Q: What does GGA-PBEsol give for InAlNSb(11$\bar{2}$0) in P3m1 (3.9-Å-thick slab)?
A: The E$_{vac}$ − E$_{CBM}$ is 3.7 eV.

Task: estimate the GGA-PBE result for SnZnSeTe(11$\bar{2}$0) in R3m (8.1-Å-thick slab).
Answer: E$_{vac}$ − E$_{CBM}$ 3.8 eV

Task: estimate the optB88-vdW result for the neutral V$_{\mathrm{Mn}}$ defect in Na$_{2}$MnCoAs$_{2}$ in P$\bar{4}$m2 (24 atoms per supercell, pure elements as reference) (remark: doubtful: it includes the strain energy of another functional's geometry).
Answer: ΔE$_{f}$ 0.5 eV

Q: What does HSEsol give for Bi substituting for Hf in HfZrTi2O8 in Cmm2 (1 in 4)?
A: The calculated maximum bandgap in the neighbourhood of the Fermi energy is 1.606 eV, the calculated occupied-unoccupied gap is 0.840 eV, the net spin magnetisation per cell is 1 μB and the maximum atom-resolved spin moment is 0.129 μB.

Q: What does r²SCAN give for Ba$_{2}$ZrMnO$_{6}$ in P4/mmm (remark: not the ground state; doubtful: it includes the strain energy of another functional's geometry)?
A: The ΔE$_{f}$ is -3.0 eV/atom.

Q: What does r2SCAN+rVV10 give for Hf$_{2}$ZrSe$_{3}$Te$_{3}$ in P3m1?
A: The density of electronic states g(E) within roughly 0.4 eV on either side of the Fermi level is 0.175 states/eV per atom.

Task: estimate the GGA-PBE result for In$_{2}$PSb(11$\bar{2}$0) in P3m1 (17.8-Å-thick slab).
Answer: surface energy σ 0.3 J/m²

Task: estimate the GGA-PBE result for CaMnBi$_{2}$(100) in P4/nmm (6.8-Å-thick slab) (remark: not the ground state).
Answer: electron work function 3.3 eV

Q: What does PET-OMAD-S (machine-learned potential) give for CoWP(001) in Pnma (10.1-Å-thick slab)?
A: The surface energy σ is 2.6 J/m².

Q: What does r²SCAN give for Ge$_{5}$C(11$\bar{2}$0) in P3m1 (7.5-Å-thick slab)?
A: The surface energy σ is 0.8 J/m².

Task: estimate the GGA-PBEsol result for TaNb(010) in Cmmm (9.3-Å-thick slab).
Answer: electron work function 4.7 eV

Task: estimate the r²SCAN result for HfNb2TiO8 in Pmmm.
Answer: calculated electronic band gap 0.0 eV